## AgSn(SO$_4$)$_2$ [R$\bar{3}$]
r²SCAN shifted to the HSE06 gap results
n(0): 1.93
high-frequency relative permittivity: 3.72
refractive index at a wavelength of 589 nm: 1.92
Δn (long-wavelength limit): 0.093
589 nm birefringence: 0.009
direct-transition absorption onset at α = 1 × 10⁴ cm⁻¹: 1.36 eV

## Zn2InRuO6 [C2/c]
r²SCAN shifted to the HSE06 gap results
n(0): 2.33
high-frequency relative permittivity: 5.43
refractive index at a wavelength of 589 nm: 2.55
Δn (long-wavelength limit): 0.221
589 nm birefringence: 0.356
direct-transition absorption onset at α = 1 × 10⁴ cm⁻¹: 2.44 eV

## Cs₂RbMo₃F₁₂ [R-3m, #166]
r²SCAN+U shifted to the HSE06 gap results
n(0): 1.55
high-frequency relative permittivity: 2.42
refractive index at a wavelength of 589 nm: 1.57
Δn (long-wavelength limit): 0.039
589 nm birefringence: 0.041
V$_d$: 50

## RbKAu4As2 [I-4]
r²SCAN+rVV10 shifted to the HSE06 gap results
n(0): 3.41
high-frequency relative permittivity: 11.6
refractive index at a wavelength of 589 nm: 4.37
Δn (long-wavelength limit): 0.769
589 nm birefringence: 2.841
direct-transition absorption onset at α = 1 × 10⁴ cm⁻¹: 1.28 eV

## Tl3CrSb2Se6 [C2/m]
r²SCAN+rVV10 shifted to the HSE06 gap results
n(0): 4.18
high-frequency relative permittivity: 17.5
refractive index at a wavelength of 589 nm: 5.02
Δn (long-wavelength limit): 0.160
589 nm birefringence: 0.359
direct-transition absorption onset at α = 1 × 10⁴ cm⁻¹: 0.95 eV

## Bi2GeS4 [Pnma]
r²SCAN+rVV10 shifted to the HSE06 gap results
n(0): 3.49
high-frequency relative permittivity: 12.2
refractive index at a wavelength of 589 nm: 4.44
Δn (long-wavelength limit): 0.237
589 nm birefringence: 0.155
direct-transition absorption onset at α = 1 × 10⁴ cm⁻¹: 1.59 eV

## Rb₃RuF₆ [P-1, #2]
r²SCAN shifted to the HSE06 gap results
n(0): 1.49
high-frequency relative permittivity: 2.23
refractive index at a wavelength of 589 nm: 1.50
Δn (long-wavelength limit): 0.012
589 nm birefringence: 0.013
direct-transition absorption onset at α = 1 × 10⁴ cm⁻¹: 7.08 eV

## AgInGeS₃ [Cmcm, #63]
r²SCAN shifted to the HSE06 gap results
n(0): 3.00
high-frequency relative permittivity: 9.03
refractive index at a wavelength of 589 nm: 3.47
Δn (long-wavelength limit): 0.277
589 nm birefringence: 0.432
direct-transition absorption onset at α = 1 × 10⁴ cm⁻¹: 1.80 eV